Simulation summary

Formula; System; Theory; Remark; Total energy minus that of the AbA BcA-stacked structure [meV per unit cell]; Vertical distance between the nearest atomic planes of adjacent layers [Å]; Electrostatic potential step Δφ across the slab (vacuum above minus below) [mV]
a bilayer of PtSSe (Se-Pt-S from the bottom) on H-MoTe2 with its upper layer shifted 5/12 of the cell's long diagonal from AbA AbC stacking; sites lettered from the bottom, anions in capitals, strained to a common lattice, AbA BcA is at 1/3; r2SCAN+rVV10; not checked against measurements; 11.33; 3.409; -892.7